compound, space group, system, functional, result
Rh₈Pt₃, C2/m, "Fe_Rh (site 1 of 4), 1 out of 24", r2SCAN, density of states within about 0.4 eV of the Fermi level 1.378 states/eV per atom; spin polarisation near the Fermi level 2.53 %; net spin moment of the cell 4.751 μB; largest spin moment on one atom 3.490 μB
Ta2Mo4B3C, Amm2, -, LDA, density of states within about 0.4 eV of the Fermi level 0.539 states/eV per atom